According to r2SCAN+rVV10, C16H32N6NiO14 [P-1, triclinic] has a separation of the two highest valence bands in the VBM spin channel of 0.36 eV and an energy separation between the spin-up and spin-down valence-band maxima of 0.11 eV.
At the r2SCAN+U level, BaNi3V2O8(OH)2 [R-3m, rhombohedral] shows a separation of the two highest valence bands in the VBM spin channel of 0.14 eV.
According to r2SCAN+rVV10, K3Bi3PuS8 [R-3m, rhombohedral] has a separation of the two highest valence bands in the VBM spin channel of 0.00 eV.
At the r2SCAN level, TlGd2CuS4 [Cmcm, orthorhombic] shows a separation of the two highest valence bands in the VBM spin channel of 0.00 eV.
According to r2SCAN+U, MgV(CO3)2 [R-3] has a separation of the two highest valence bands in the VBM spin channel of 0.04 eV.
At the r2SCAN+rVV10 level, FrUSe3 [Pm-3m, cubic] shows a separation of the two highest valence bands in the VBM spin channel of 0.00 eV.
At the r2SCAN+U level, ferrous sulphite [Pnma, orthorhombic] shows a separation of the two highest valence bands in the VBM spin channel of 0.00 eV.
According to r2SCAN, Tl2U3NpO12 [R-3m, rhombohedral] has a separation of the two highest valence bands in the VBM spin channel of 0.03 eV and an energy separation between the spin-up and spin-down valence-band maxima of 1.68 eV.
According to r2SCAN+U, Ag2CuCoO4 [P2/m] has a separation of the two highest valence bands in the VBM spin channel of 0.16 eV.
At the r2SCAN level, SrAuF6 [P-1] shows a separation of the two highest valence bands in the VBM spin channel of 1.18 eV.
According to r2SCAN+U, SnMo5O8 [P2_1/c, monoclinic] has a separation of the two highest valence bands in the VBM spin channel of 0.00 eV.
According to r2SCAN+U, Rb2CuNiO4 [Fdd2, orthorhombic] has a separation of the two highest valence bands in the VBM spin channel of 0.00 eV.
According to r2SCAN+U+rVV10, (NH4)3Fe(PO3F)2F2 [P21/m] has a separation of the two highest valence bands in the VBM spin channel of 0.00 eV.
At the r2SCAN level, RhRuTaO6 [P42nm] shows a separation of the two highest valence bands in the VBM spin channel of 0.00 eV.
According to r2SCAN+U+rVV10, TlMnNpBr6 [P-31c, trigonal] has a separation of the two highest valence bands in the VBM spin channel of 0.00 eV.
At the r2SCAN+U level, La2FeInO6 [P2_1/c, monoclinic] shows a separation of the two highest valence bands in the VBM spin channel of 0.16 eV.
At the r2SCAN+U level, Pb2CeMnO6 [C2/m, monoclinic] shows a separation of the two highest valence bands in the VBM spin channel of 0.34 eV.
According to r2SCAN, KLi3Cu4F12 [C2/m] has a separation of the two highest valence bands in the VBM spin channel of 0.16 eV.
According to r2SCAN+rVV10, KBiCuBr6 [C2, monoclinic] has a separation of the two highest valence bands in the VBM spin channel of 0.01 eV.
According to r2SCAN+rVV10, Rb2NiVS4 [Fddd, orthorhombic] has a separation of the two highest valence bands in the VBM spin channel of 0.16 eV.
At the r2SCAN+U+rVV10 level, KVSbI6 [P312] shows a separation of the two highest valence bands in the VBM spin channel of 0.04 eV.
At the r2SCAN level, LiAgZnF6 [P4_2nm, tetragonal] shows a separation of the two highest valence bands in the VBM spin channel of 0.00 eV.
According to r2SCAN+U, CrTiTaO6 [P4_2nm, tetragonal] has a separation of the two highest valence bands in the VBM spin channel of 0.00 eV.
At the r2SCAN+U level, PbMgNiO4 [Imma] shows a separation of the two highest valence bands in the VBM spin channel of 0.35 eV.